DFT results

polar orthorhombic (Pca21) Hf0.5Zr0.5O2 with Ti on 6.25% of the cation sites (clamped to the polar phase's (001) plane at +2% biaxial strain, in its own lowest orientation, one quasi-random Hf15Zr15Ti2O64 cell) was studied in r2SCAN+rVV10, where its effective coordination of Ti atoms equals 5.4, its mean interatomic distance from Ti to its bonded neighbors equals 1.983 Å, its effective coordination of Hf atoms equals 6.5, its mean interatomic distance from Hf to its bonded neighbors equals 2.132 Å, its effective coordination of Zr atoms equals 6.6 and its mean interatomic distance from Zr to its bonded neighbors equals 2.148 Å.

Within r2SCAN+rVV10, monoclinic P21/c HfO2 doped with 6.25% Ti on the cation sites (on a (111) polar-phase template at +1% epitaxial strain, in its own energetically favored orientation, one Hf30Ti2O64 quasirandom configuration) (remark: the monoclinic phase is strongly distorted) is found to have an effective coordination of Ti atoms of 5.3, a mean interatomic distance from Ti to its bonded neighbors of 1.963 Å, an effective coordination of Hf atoms of 6.1, a mean interatomic distance from Hf to its bonded neighbors of 2.110 Å, an effective coordination of O atoms of 3.1 and a mean interatomic distance from O to its bonded neighbors of 2.102 Å.

antipolar orthorhombic (Pbca) ZrO2 with Ti on 6.25% of the cation sites (clamped to the polar phase's (001) plane at +1% biaxial strain, in its own lowest orientation, one quasi-random Zr30Ti2O64 cell) was studied in r2SCAN+rVV10, where its effective coordination of Ti atoms equals 6.3, its mean interatomic distance from Ti to its bonded neighbors equals 2.048 Å, its effective coordination of Zr atoms equals 6.8, its mean interatomic distance from Zr to its bonded neighbors equals 2.154 Å, its effective coordination of O atoms equals 3.4 and its mean interatomic distance from O to its bonded neighbors equals 2.143 Å.